Calculated properties

When SrCaAl2 (Amm2) is calculated with r²SCAN, the absorption of a small sphere in water (400 to 700 nm) is 27 μm²/μm³ and the absorption of a small sphere in water (700 to 1350 nm) is 8.0 μm²/μm³.

We ran r²SCAN on La2Cu7Al (P-4m2) and found that its absorption of a small sphere in water (400 to 700 nm) is 22 μm²/μm³ and its absorption of a small sphere in water (700 to 1350 nm) is 3.8 μm²/μm³.

We ran r²SCAN on monoclinic AgAuSe (C2/m) and found that its absorption of a small sphere in water (400 to 700 nm) is 7.6 μm²/μm³ and its absorption of a small sphere in water (700 to 1350 nm) is 1.3 μm²/μm³.

We ran r²SCAN on tetragonal BaAu2ZnSn (I-4m2) and found that its absorption of a small sphere in water (400 to 700 nm) is 22 μm²/μm³ and its absorption of a small sphere in water (700 to 1350 nm) is 4.5 μm²/μm³.

When rhombohedral U4C2N (R-3m) is calculated with r²SCAN, the absorption of a small sphere in water (400 to 700 nm) is 12 μm²/μm³ and the absorption of a small sphere in water (700 to 1350 nm) is 6.7 μm²/μm³.

We ran r²SCAN on hexagonal Mg5Pd2 (P63/mmc) and found that its absorption of a small sphere in water (400 to 700 nm) is 20 μm²/μm³ and its absorption of a small sphere in water (700 to 1350 nm) is 3.0 μm²/μm³.

When monoclinic Au4InGe (C2/m) is calculated with r²SCAN, the absorption of a small sphere in water (400 to 700 nm) is 15 μm²/μm³ and the absorption of a small sphere in water (700 to 1350 nm) is 3.3 μm²/μm³.

We ran r²SCAN on Rb2PtNpO6 (I4/mmm) and found that its absorption of a small sphere in water (400 to 700 nm) is 18 μm²/μm³ and its absorption of a small sphere in water (700 to 1350 nm) is 7.6 μm²/μm³.

We ran r²SCAN on Ta3Be2 (P4/mbm) and found that its absorption of a small sphere in water (400 to 700 nm) is 17 μm²/μm³ and its absorption of a small sphere in water (700 to 1350 nm) is 6.1 μm²/μm³.

We ran r²SCAN on tetragonal Ba2PdPt4In3 (P-4m2) and found that its absorption of a small sphere in water (400 to 700 nm) is 24 μm²/μm³ and its absorption of a small sphere in water (700 to 1350 nm) is 7.1 μm²/μm³.

We ran r²SCAN on tetragonal HfTa4Nb3 (P4/mmm) and found that its absorption of a small sphere in water (400 to 700 nm) is 18 μm²/μm³ and its absorption of a small sphere in water (700 to 1350 nm) is 3.5 μm²/μm³.

When cubic TaFe3 (Fm-3m) is calculated with r²SCAN, the absorption of a small sphere in water (400 to 700 nm) is 13 μm²/μm³ and the absorption of a small sphere in water (700 to 1350 nm) is 5.7 μm²/μm³.

We ran r²SCAN on tetragonal LaAlSn (I41md) and found that its absorption of a small sphere in water (400 to 700 nm) is 14 μm²/μm³ and its absorption of a small sphere in water (700 to 1350 nm) is 6.1 μm²/μm³.

We ran r²SCAN on tetragonal CaRh2Ga2 (P4/nmm) and found that its absorption of a small sphere in water (400 to 700 nm) is 22 μm²/μm³ and its absorption of a small sphere in water (700 to 1350 nm) is 5.0 μm²/μm³.

When hexagonal lanthanum phosphide (P63/mmc) is calculated with r2SCAN+rVV10, the absorption of a small sphere in water (400 to 700 nm) is 8.8 μm²/μm³ and the absorption of a small sphere in water (700 to 1350 nm) is 4.9 μm²/μm³.

We ran r²SCAN on rhombohedral Pd4Al3Si (R3) and found that its absorption of a small sphere in water (400 to 700 nm) is 13 μm²/μm³ and its absorption of a small sphere in water (700 to 1350 nm) is 5.1 μm²/μm³.

We ran r²SCAN on tetragonal La5PtAg4 (P4/mmm) and found that its absorption of a small sphere in water (400 to 700 nm) is 26 μm²/μm³ and its absorption of a small sphere in water (700 to 1350 nm) is 8.4 μm²/μm³.

We ran r²SCAN on hexagonal ScHfPt4Al2 (P-6m2) and found that its absorption of a small sphere in water (400 to 700 nm) is 14 μm²/μm³ and its absorption of a small sphere in water (700 to 1350 nm) is 7.2 μm²/μm³.

When hexagonal Sc2GeTe (P63/mmc) is calculated with r²SCAN, the absorption of a small sphere in water (400 to 700 nm) is 13 μm²/μm³ and the absorption of a small sphere in water (700 to 1350 nm) is 5.0 μm²/μm³.

We ran r²SCAN on orthorhombic YGaSi (Imma) and found that its absorption of a small sphere in water (400 to 700 nm) is 14 μm²/μm³ and its absorption of a small sphere in water (700 to 1350 nm) is 4.5 μm²/μm³.

When TiSe (P21/m) is calculated with r2SCAN+rVV10, the absorption of a small sphere in water (400 to 700 nm) is 19 μm²/μm³ and the absorption of a small sphere in water (700 to 1350 nm) is 7.7 μm²/μm³.

We ran r²SCAN on Hf2NbPt (P4/mmm) and found that its absorption of a small sphere in water (400 to 700 nm) is 17 μm²/μm³ and its absorption of a small sphere in water (700 to 1350 nm) is 4.4 μm²/μm³.

We ran r²SCAN on orthorhombic La2Ni4Al3 (Cmce) and found that its absorption of a small sphere in water (400 to 700 nm) is 15 μm²/μm³ and its absorption of a small sphere in water (700 to 1350 nm) is 5.3 μm²/μm³.

We ran r²SCAN on orthorhombic NaPdHg (Imma) and found that its absorption of a small sphere in water (400 to 700 nm) is 27 μm²/μm³ and its absorption of a small sphere in water (700 to 1350 nm) is 5.8 μm²/μm³.

We ran r²SCAN on LaAgGa3 (I4mm) and found that its absorption of a small sphere in water (400 to 700 nm) is 13 μm²/μm³ and its absorption of a small sphere in water (700 to 1350 nm) is 4.5 μm²/μm³.

When Sr3Rh2Sn4 (C2/m) is calculated with r²SCAN, the absorption of a small sphere in water (400 to 700 nm) is 20 μm²/μm³ and the absorption of a small sphere in water (700 to 1350 nm) is 6.8 μm²/μm³.

When orthorhombic Mg2Pd5In (Pbam) is calculated with r²SCAN, the absorption of a small sphere in water (400 to 700 nm) is 19 μm²/μm³ and the absorption of a small sphere in water (700 to 1350 nm) is 3.6 μm²/μm³.

When CePt3 (Pm-3m) is calculated with r²SCAN, the absorption of a small sphere in water (400 to 700 nm) is 6.0 μm²/μm³ and the absorption of a small sphere in water (700 to 1350 nm) is 3.2 μm²/μm³.

When tetragonal TiZn2In (P4/mmm) is calculated with r²SCAN, the absorption of a small sphere in water (400 to 700 nm) is 14 μm²/μm³ and the absorption of a small sphere in water (700 to 1350 nm) is 6.1 μm²/μm³.

When Y2ScZn3 (P4/mmm) is calculated with r²SCAN, the absorption of a small sphere in water (400 to 700 nm) is 16 μm²/μm³ and the absorption of a small sphere in water (700 to 1350 nm) is 6.7 μm²/μm³.

When tetragonal CaAgGa2Al (I-4m2) is calculated with r²SCAN, the absorption of a small sphere in water (400 to 700 nm) is 14 μm²/μm³ and the absorption of a small sphere in water (700 to 1350 nm) is 8.4 μm²/μm³.

When tetragonal V2Ni9Ag (P4/mmm) is calculated with r²SCAN, the absorption of a small sphere in water (400 to 700 nm) is 9.3 μm²/μm³ and the absorption of a small sphere in water (700 to 1350 nm) is 2.3 μm²/μm³.